Rh2O3(II)-type In2O3
functional: DFT (r2SCAN)
elastic stiffness C44: 64.0 GPa
elastic stiffness C55: 78.6 GPa
elastic stiffness C66: 82.8 GPa

CuGaTeS (Cc)
functional: DFT (r2SCAN)
elastic stiffness C11: 116 GPa
elastic stiffness C12: 31.0 GPa
elastic stiffness C13: 54.5 GPa
elastic stiffness C22: 115 GPa
elastic stiffness C23: 54.3 GPa
elastic stiffness C33: 95.7 GPa

Ba2GeTe2F2 (P-4m2)
functional: r2SCAN+rVV10
remark: elastically unstable
elastic stiffness C11: 67.2 GPa
elastic stiffness C12: 29.5 GPa
elastic stiffness C13: 36.3 GPa
elastic stiffness C33: 47.4 GPa
elastic stiffness C44: -41.0 GPa
elastic stiffness C66: 16.7 GPa

TiCuAs2 (P4/nmm)
functional: DFT (r2SCAN)
elastic stiffness C11: 192 GPa
elastic stiffness C12: 88.0 GPa
elastic stiffness C13: 80.1 GPa
elastic stiffness C33: 162 GPa
elastic stiffness C44: 46.9 GPa
elastic stiffness C66: 60.6 GPa

RbSb2O4(PO4) (C2/c)
functional: DFT (r2SCAN)
elastic stiffness C46: 1.5 GPa

CaPdIn (Pnma)
functional: DFT (r2SCAN)
elastic stiffness C11: 89.0 GPa
elastic stiffness C12: 51.3 GPa
elastic stiffness C13: 47.7 GPa
elastic stiffness C22: 88.3 GPa
elastic stiffness C23: 68.1 GPa
elastic stiffness C33: 106 GPa

YRuCu (Imma)
functional: DFT (r2SCAN)
elastic stiffness C44: 66.7 GPa
elastic stiffness C55: 58.4 GPa
elastic stiffness C66: 34.1 GPa

Ba2ZnBiSb (Cmc21)
functional: r2SCAN+rVV10
elastic stiffness C11: 66.7 GPa
elastic stiffness C12: 24.0 GPa
elastic stiffness C13: 25.1 GPa
elastic stiffness C22: 49.8 GPa
elastic stiffness C23: 24.7 GPa
elastic stiffness C33: 36.8 GPa

C8H5CuN7O2 (P-1)
functional: r2SCAN+rVV10
elastic stiffness C11: 38.9 GPa
elastic stiffness C12: 11.4 GPa
elastic stiffness C13: 15.9 GPa
elastic stiffness C22: 16.3 GPa
elastic stiffness C23: 21.6 GPa
elastic stiffness C33: 93.1 GPa

V3(PO4)4 (P21/c)
functional: r2SCAN+U
elastic stiffness C11: 123 GPa
elastic stiffness C12: 44.5 GPa
elastic stiffness C13: 34.4 GPa
elastic stiffness C22: 154 GPa
elastic stiffness C23: 19.9 GPa
elastic stiffness C33: 58.2 GPa

Ca2Zn2As3 (C2/m)
functional: DFT (r2SCAN)
elastic stiffness C11: 116 GPa
elastic stiffness C12: 24.5 GPa
elastic stiffness C13: 31.5 GPa
elastic stiffness C22: 129 GPa
elastic stiffness C23: 38.5 GPa
elastic stiffness C33: 109 GPa

YHf5N6 (C2/m)
functional: DFT (r2SCAN)
elastic stiffness C46: 40.5 GPa